Calculated properties

When K2ThO3 in C2/c is calculated with r2SCAN+rVV10, the magnetic moment is 0.00 μB/atom.
When K2GeBr4Cl2 in I4/mmm is calculated with r2SCAN+rVV10, the formation energy is -1.36 eV/atom.
We ran r²SCAN on the (110) face of Sr2CuSi3 in Fmmm and found that its surface energy is 0.99 J/m2.
When Zn2TaN3 in Cmc21 is calculated with HSE06, the volume is 12.7 Å³/atom.
When Rb2MgV2O7 in P-421m is calculated with r2SCAN+U, the formation energy is -2.55 eV/atom.
We ran r²SCAN on KLaO2 in R-3m and found that its formation energy is -2.87 eV/atom.
When Sr8Hg8SeS15 in P1 is calculated with r²SCAN, the density is 4.86 g/cm³, the energy above competing phases is 63 meV/atom and the cohesive energy is 3.33 eV/atom.
When a neutral V_Te center in BiSbTe3 in R3m (in the tellurium-rich limit) is calculated with r2SCAN+rVV10, the formation energy is 1.65 eV.
We ran r²SCAN on a H_i center in SrAg5 in P6/mmm and found that its binding energy of one added H atom is -0.19 eV, its volume that one added H atom takes up is 1.6 Å³ and its change of the cell's net moment with one H atom added is 0.00 μB.
When ScPdZn2 in Fm-3m is calculated with r²SCAN, the bulk modulus is 119 GPa.
When K16LuBi7Cl40 in Cm is calculated with HSEsol, the volume is 26.8 Å³/atom.
We ran r²SCAN on Ti2MoHg in P4/mmm and found that its shear modulus is 48 GPa and its Young's modulus is 130 GPa.